r2SCAN+rVV10 with HSE06 band edges predicts that Fm-3m Rh(100) on Fm-3m CaO(100) (remark: this method failed a lab check: a barrier's change between two metals on one substrate) has a Schottky barrier Φn of 2.52 eV and a Schottky barrier Φp of 2.79 eV.
r2SCAN+rVV10 with HSE06 band edges gives the P4/nmm TaMoN(001)/R3m MoS2(0001) interface (remark: this method failed a lab check: a barrier's change between two metals on one substrate) a Schottky barrier Φn of 0.345 eV and a Schottky barrier Φp of 1.07 eV.